Simulation summary

Formula & System & Method & Remark & Energy of the transition state with respect to the separated reactants (free molecule and glass) [eV] & Reaction barrier measured from the molecule's most stable state beside the bond [eV] \\
\hline
SiO$_{2}$ glass of ordinary density modelled by the bond-switching method & reaction Si-O + NH3 → Si-NH2 + H-O of one molecule with one Si-O bond, single site chosen for a low-energy product: bond length 1.64 Å, Si under attack with 4 O neighbors, departing O with 2 Si neighbors and a bond angle of 143° & PBE0-D3(BJ) on r²SCAN+rVV10 geometries & barely checked against measurements; the glass is a bond-switching model; probably about 0.2 eV too low, to judge by coupled cluster on molecules & 0.67 & 1.08 \\